Computed values

transition-state theory on r²SCAN+rVV10 predicts that the etch step *RuO2 + *O → RuO3(g) (the Ru is an adatom, and takes O from the terrace) on Ru(0001) with 1.0×10¹⁴ O/cm² on its terrace (1.01 nm² slab cell) (remark: not checked against measurements; a higher saddle may lie on the way; the products lie above the transition state) has a lg(k/s⁻¹) for passage over the barrier at 25 °C of -7.0, a lg(k/s⁻¹) for passage over the barrier at 250 °C of 1.7 and a lg(k/s⁻¹) for passage over the barrier at 600 °C of 6.3.

harmonic transition-state theory on r²SCAN+rVV10//rev-vdW-DF2 predicts that the splitting of SiH3N(CH3)2* into N(CH3)2* and SiH3* on the tetragonal WSi2(112) surface with silicon as the outermost layer (remark: the same calculation in rev-vdW-DF2 missed its lab check on barriers) has a decadic logarithm of the forward rate coefficient in s⁻¹ at 200 °C of 5.3, a decadic logarithm of the forward rate coefficient in s⁻¹ at 300 °C of 6.6, a decadic logarithm of the forward rate coefficient in s⁻¹ at 400 °C of 7.4, a log₁₀(k_−1/s⁻¹), reverse step, per site with θ = 1 for each reacting adsorbate, T = 300 °C of -1.3 and a log10 of the reactive sticking coefficient at 300 °C of -0.2.

PBEsol on r²SCAN+rVV10 geometries gives rutile TiO2 ((100) film strained 50% of the way to the lattice of RuO2, space group Pnn2, the ideal rutile cell's axes) (remark: not checked against measurements) an average BEC of Ti along a of 6.44 e, an average Born effective charge of Ti along the b axis of 6.36 e, a mean Ti Born charge Z* parallel to the c axis of 7.39 e, an average BEC of O along a of -3.22 e, an average Born effective charge of O along the b axis of -3.18 e and a mean O Born charge Z* parallel to the c axis of -3.69 e.

optB88-vdW//r²SCAN+rVV10 gives the reaction [C2H3O2]* + Ru(EtCp)2 → EtCp* + [C2H3O2]Ru(EtCp)* (Ru(EtCp)2 = bis(ethylcyclopentadienyl)ruthenium) at a full inhibitor layer of acetic acid (bound by AcOH + OH* → C2H3O2* + H2O; 5.4 per nm²) on amorphous Al2O3 surface with an OH density of 7.2 nm⁻² (in-plane cell area 1.11 nm²) (remark: not checked against measurements; crowded by its periodic images; from a constrained structure, not a true saddle; one patch of a glass that a learned potential made; the reference layer relaxed to a lower form; the slab has a lower form) a ΔE‡ (from the adsorbed state) of 5.13 eV.

PBEsol predicts that a rutile-type TiO2–SnO2 superlattice with (100) interfaces (1 and 1 cation planes in turn, stress-free, space group Cmm2, the ideal rutile cell's axes, single domain at 0 K and fixed strain) (remark: the same calculation in r2SCAN+rVV10 missed its lab check; undoped rutile TiO2 comes out much too soft) has a secant permittivity along the layer normal between ±1 MV/cm of 22.6, an induced polarization perpendicular to the layers at E = 1 MV/cm of 1.91 μC/cm² and a volumetric energy density on charging to 1 MV cm⁻¹ perpendicular to the layer planes of 0.95 J/cm³.

r²SCAN on r²SCAN+rVV10 geometries predicts that a surface Ni atom (bonded to 4 Si, and to N of the adsorbate; 0.3 Å above the adsorbate-free surface's top heavy atom) beside intact adsorbed N2 on bare NiSi(010), in the setting Pnma, whose b is the shortest axis (coverage 0.89 per nm²) (remark: the thin slab distorts; the surface is metastable, as it has a lower form) has a Bader charge on Ni in the ground state of -0.23 e and a net Bader charge of the core-ionized nickel atom, core-hole charge included of 0.10 e.

LAK on r²SCAN geometries predicts that an O atom (of a hydroxyl; neighbours Zn at 2.06 Å (which has 5 O), Ga at 2.11 Å (5 O), In at 2.49 Å (6 O); H at 0.970 Å; 0.97 Å from the defect) at interstitial H (charge -1; as a hydroxyl; nearest metals Zn at 2.5 Å, Ga at 2.5 Å, In at 2.7 Å, In at 2.8 Å and Ga at 3.0 Å) in non-crystalline In–Ga–Zn oxide with [In]:[Ga]:[Zn] = 3:2:1 (remark: such values missed their lab check; a learned potential made the glass; metals trap two of the electrons, and in HSE06 such forms are almost never as stable as charge +1) has a ¹⁷O quadrupole coupling C_Q (eQV_zz/h) of -6.39 MHz and an electric-field-gradient (EFG) asymmetry η of 0.45.

HSE06 predicts that nickel interstitial migration in β-gallium oxide (path: the lowest for long-range travel along one line, charge +1) (remark: a rival form or path lies close; the supercell may bias an open shell's anisotropy; not checked against measurements) has a strain derivative of the migration barrier for biaxial strain in the (001) plane (tensile positive) of 1 meV/% and a strain derivative of the migration barrier for uniaxial stress along [100] (tensile strain positive) of -6 meV/%.

ωB97M(2)//PBE0-D3(BJ) gives gaseous VBr an energy of the broken-symmetry triplet relative to the quintet of 58.8 kJ/mol.

rev-vdW-DF2//r²SCAN+rVV10 gives the reaction Sc* + 3 F* + 2 HCl(g) → Sc vacancy + ScFCl2(g) + 2 HF(g) at a top Sc atom (originally bonded to 5 F) on ScF3(100), fivefold site (1.62 nm² slab cell) (remark: r2SCAN+rVV10 missed its lab check on which materials etch; the vacancy's form may be peculiar to r2SCAN+rVV10) a net reaction energy per atom removed of 5.38 eV.

r2SCAN gives O vacancy close to the Al0.25Ga0.75N(0001)/Al2O3 interface (interface 1: amorphous Al2O3 on the (0001) Ga-terminated face of Al0.25Ga0.75N, site 0.8 Å into the Al2O3, bonded to 2 Al + 1 Ga) (remark: one site in one model; a metastable level in HSE06; the same calculation in HSE06 missed its lab check) a thermodynamic charge transition level ε(+1/0) referenced to the Al0.25Ga0.75N valence band maximum of 1.74 eV.

rev-vdW-DF2 predicts that the reaction Ti(N(CH3)2)2(C2H4)Cl* → Ti(N(CH3)2)2Cl* + C2H4* on Al-terminated Al3Ti(110) (remark: this method puts whole depositions too far uphill) has a ΔE_rxn (species adsorbed separately) of -0.12 eV.